DFT results

formula  symmetry  case  functional  remark  result
the gas-phase protolysis IrF6 + HCOOH → Ir(HCOO)F5 + HF  -  -  PW6B95-D3(BJ)//ωB97X-D3(BJ)  the same calculation in ωB97M-V missed its lab check on activation energies; strong spin-orbit coupling is left out  ΔH‡(298 K) from separated reactants on the quartet surface 129.0 kJ/mol
16-formula-unit cell of α-PbO2-phase TiO2 containing 1 La and 1 Ta in place of Ti atoms  -  relaxed to zero stress, lowest-energy configuration sampled  PBEsol  the same calculation in r2SCAN+rVV10 missed its lab check; the rutile cell is partly reconstructed; the rutile cell can't hold a distortion that may lower it; the α-PbO2-type cell is partly reconstructed; these methods wrongly put other TiO2 phases below rutile; the α-PbO2-type cell's phonons weren't tested  ΔE_tot w.r.t. the rutile-type phase -62.8 meV per formula unit
cubic AsB  F-43m  C-on-As substitution (C_As), q = -1, n_def = 1 × 10²⁰ cm⁻³, no scattering by free carriers  PBEsol (partly with r²SCAN force constants) + T-matrix and Boltzmann transport  the same calculation in r2SCAN missed its lab check on dopants that give free carriers; from a small supercell, whose images affect the defect strongly  ⟨τph-def⁻¹⟩ at 1.5 THz (IFC perturbation only) 0.013 ns⁻¹; ⟨τph-def⁻¹⟩ at 2 THz (IFC perturbation only) 0.057 ns⁻¹; ⟨τph-def⁻¹⟩ at 3 THz (IFC perturbation only) 0.63 ns⁻¹; ⟨τph-def⁻¹⟩ at 4 THz (IFC perturbation only) 4.1 ns⁻¹; ⟨τph-def⁻¹⟩ at 6 THz (IFC perturbation only) 21 ns⁻¹; ⟨τph-def⁻¹⟩ at 8 THz (IFC perturbation only) 42 ns⁻¹
zero-bias MIM junction of FE Hf0.5Zr0.5O2(001) (Pca2_1) with W(110) on both sides  -  8 cation planes thick, ordered alloy, bcc W strained to fit the film, abrupt single-domain model, polarization counted from cubic fluorite, with 1/2 O removed and 1/2 N added for each outermost cation at its top interface  LDA on r²SCAN+rVV10 geometries  not checked against measurements; such voltages were far off in lab checks, mostly with the wrong sign  built-in voltage (ΦBn,top − ΦBn,bottom)/q at D = 0 -0.23 V
alpha-phase Al2O3 with a clean exposed (0001) plane  -  ordered monolayer of the thiol C6H6S (R-SH → RS* + H*, R = phenyl, H* on a surface anion)  BEEF-vdW on rev-vdW-DF2 geometries  this kind of calculation missed its lab check  molecular areal density of lowest energy per molecule (candidates 2.56, 3.41 and 5.11) 2.56 molecules/nm²
bare W(110)  -  reaction Ta(NMe2)5 → Ta(NMe2)4* + NMe2* (Ta(NMe2)5 = pentakis(dimethylamido)tantalum) at a full inhibitor layer of (dimethylamino)trimethylsilane (bound by SiMe3(NMe2) → SiC5H14N* + ½ H2; 2.0 per nm²), less one molecule per cell,, 1.48 nm² cell  r²SCAN+rVV10  -  reacting Ta–N bond distance at the saddle point 2.91 angstrom; reacting N–W bond distance at the saddle point 2.21 angstrom
vacancy-compensated Sc-doped Pca2₁ Hf0.5Zr0.5O2, Sc on 6.25% of cation sites and vacancies on 1.56% of O sites  -  Hf15Zr15Sc2O63 SQS (one configuration), (111) film, in-plane strain -2% biaxial, single domain, long axis labelled 1, polarization axis labelled 3 with its sense taken from the fluorite parent  r²SCAN+rVV10  not checked against measurements  effective piezoelectric coefficient d33,f of a clamped film along the film normal -2.70 pm/V
3C-CSi  F-43m  Ag interstitial defect (Ag_i), in the most stable geometry along its diffusion pathway  HSE06  a rival form or path lies close; not checked against measurements  one third of the trace of the isotropic elastic dipole tensor, Tr(P)/3, in the +1 charge state with the Fermi energy at the valence-band edge (positive if the defect expands the lattice) 28.1 eV